[LAK ΔSCF on r2SCAN geometries] amorphous InGaZnO4, O atom (neighbours Ga at 1.88 Å (which has 5 O), Zn at 1.96 Å (4 O), In at 2.18 Å (5 O); 2.68 Å from the defect) at interstitial H (charge -1; as H on metal; nearest metals In at 1.9 Å, In at 1.9 Å, Ga at 2.8 Å, Ga at 2.8 Å and Zn at 3.2 Å) (remark: not checked against measurements; a learned potential made the glass; usually not the lowest form at this charge; includes a lasting rearrangement of the glass; without the cell's charged background, about 0.2 eV higher per unit of positive charge): O 1s core-level shift (CLS) from the mean O binding energy in the pristine film = -0.89 eV
[transition-state theory on rev-vdW-DF2//r2SCAN+rVV10] amorphous SiO₂ surface with an OH density of 4.1 nm⁻², reaction O-H* + MoCl5 → O-MoCl4* + HCl at a full inhibitor layer of (3-aminopropyl)triethoxysilane (bound by APTES + H* → SiC7H18NO2* + C2H6O; 1.4 per nm²), less one molecule per cell,, 1.45 nm² supercell, gas pressure 10 Pa (remark: not checked against measurements; an unconfirmed saddle; one patch of a glass that a learned potential made; the slab has a lower form; with estimated vibrations): k_B T² d ln k/dT for the reaction from the adsorbed state at 400 °C = 1.03 eV, base-10 logarithm of the unimolecular rate constant from the adsorbed state in s⁻¹ at 400 °C = 5.5, log10(k_−1/s⁻¹) for the reverse step at 400 °C = 9.1, log10 of the reactive uptake coefficient at 400 °C = -3.0
[optB88-vdW on rev-vdW-DF2 geometries] (0001) face of bare ruthenium, ordered monolayer of the carboxylic acid C9H18O2 (R-COOH → RCOO* + ½ H2, R = octyl) (remark: not checked against measurements; a small difference, which magnifies errors): reaction energy per additional molecule as coverage goes from 3.97 to 4.54 nm⁻² (negative if favourable) = -2.8 eV, reaction energy per additional molecule as coverage goes from 4.54 to 5.29 nm⁻² (negative if favourable) = -1.7 eV
[rev-vdW-DF2//r2SCAN+rVV10] amorphous HfO₂ surface with an OH density of 6.7 nm⁻², reaction O-H* + Hf(MeCp)2Me(OMe) → O-Hf(MeCp)2Me* + MeOH (Hf(MeCp)2Me(OMe) = methoxo(methyl)bis(methylcyclopentadienyl)hafnium) at a full inhibitor layer of acetylacetone (enol) (bound by Hacac + OH* → C5H7O2* + H2O; 3.3 per nm²), less one molecule per cell,, simulation cell cross-section 1.19 nm² (remark: not checked against measurements; a surface atom is drawn up, over an unknown barrier; one patch of a glass that a learned potential made): ΔE_rxn (separated reactants → separated products) = 0.76 eV